| compound | space group | case | method | remark | result |
|---|---|---|---|---|---|
| stannite Cu2HgSiTe4 | - | Hg-site W, 1 in 4 | r²SCAN+D3(BJ)-ATM | doubtful: the moment doesn't fit the electron count, so bands are partly filled on this k-mesh | total spin magnetic moment of the cell 1.852 μB; maximum local spin moment 1.086 μB |
| Mg4STe3 | Pmn21 | As substituting for S, 1 in 4 | PBEsol | - | total spin magnetic moment of the cell 1 μB; maximum local spin moment 0.329 μB |
| 2H-BaNiO3 | P63/mmc | Mo substituting for Ni, 1 in 6 | r2SCAN | - | total spin magnetic moment of the cell 2 μB; maximum local spin moment 0.776 μB |
| NiCr2TiO6 | R3 | Zr substituting for Ti, 1 in 4 | r²SCAN+rVV10 | - | total spin magnetic moment of the cell 16 μB; maximum local spin moment 2.574 μB |
| ordered Mg0.5Zn0.5S0.625Se0.375 | P3m1, trigonal | Zn-site In (site 4 of 4), 1 in 12 | r²SCAN+rVV10 | doubtful | total spin magnetic moment of the cell 0.000 μB; maximum local spin moment 0.000 μB |
| intermetallic TiTa3Mn8 | P3m1, trigonal | Ta-site Zr (next to 12 Mn, 3 Ta and 1 Ti), 1 in 9 | OFR2 | doubtful | total spin magnetic moment of the cell 17.45 μB |
| RuFeTe4 (ruthenium iron telluride) | P2/m, monoclinic | neutral vacancy on the Ru sublattice, 24-atom cell | r²SCAN+rVV10 | doubtful: the moment doesn't fit the electron count, so bands are partly filled on this k-mesh | total spin magnetic moment of the cell 1.838 μB; maximum local spin moment 0.832 μB |
| mcbirneyite (copper(II) orthovanadate) | - | vanadium-site Fe, 1 in 4 | r2SCAN | - | total spin magnetic moment of the cell 7 μB; maximum local spin moment 0.987 μB |
| ThNAt | P4/nmm | Ge substituting for N, 1 in 8 | optB88-vdW | - | total spin magnetic moment of the cell 0.992 μB; maximum local spin moment 0.244 μB |
| Li9NS3 | Pm-3m, cubic | Li-site Pb (8-fold site), 1 in 36 | PBEsol | doubtful: the moment doesn't fit the electron count, so bands are partly filled on this k-mesh | total spin magnetic moment of the cell 0.852 μB; maximum local spin moment 0.054 μB |
| B3P2As | P3m1 | neutral P vacancy (site 1 of 2), 24-atom cell | PBEsol+D3(BJ) | doubtful: the cell, or its vacuum, may be too small for this result | total spin magnetic moment of the cell 1 μB; maximum local spin moment 0.271 μB |
| GaSF | - | Ga-site Ge in a sheet, 1 in 12 | BLYP | - | total spin magnetic moment of the cell 1 μB; maximum local spin moment 0.242 μB |
| Na2ScSbSe4 | P2/m, monoclinic | Sb-site Sn, 1 in 4 | r²SCANh | doubtful | total spin magnetic moment of the cell 0.000 μB; maximum local spin moment 0.000 μB |
| Ruddlesden-Popper strontium orthotitanate | - | Sr-site Gd, 1 in 10 | r²SCANh | doubtful | total spin magnetic moment of the cell 6.5 μB; maximum local spin moment 6.944 μB |
| HfS3 (hafnium trisulfide) | P21/m, monoclinic | Hf-site Na, 1 in 8 | MVS | - | total spin magnetic moment of the cell 0.997 μB; maximum local spin moment 0.164 μB |
| half-Heusler TiPtGe | F-43m, cubic | Ge-site Ta, 1 in 8 | mTASK | - | total spin magnetic moment of the cell 1 μB; maximum local spin moment 0.330 μB |